| Compound | Case | Theory | Remark | Lower end of the estimated range of log10 of the oxidised W versus HfO2 uptake-rate ratio at 150 °C | Lower end of the estimated range of log10 of the oxidised W versus HfO2 uptake-rate ratio at 250 °C | log10(rox-W/r_HfO2) upper bound (150 °C) | log10(rox-W/r_HfO2) upper bound (250 °C) |
|---|---|---|---|---|---|---|---|
| OH-terminated amorphous WO3 (4.1 groups/nm², a model for natively oxidized W) compared to OH-terminated amorphous HfO2 (6.7 groups/nm²) | initial uptake of tetrakis(dimethylamido)hafnium after the inhibitor butanethiol (100 Pa; a full layer wherever it stays), precursor at 10 Pa | transition-state theory on r2SCAN+rVV10 (no better than guessing on published processes) | this method missed its lab check on sticking probabilities; first steps on ideal surfaces, not a film's selectivity; one patch of a glass that a learned potential made; the limits are for a further step that takes 1 s or no time; this approach missed its lab check on selectivity; uptake on HfO2 may be too low; uptake on oxidised W is rough | 0.0 | 0.0 | 4.4 | 5.7 |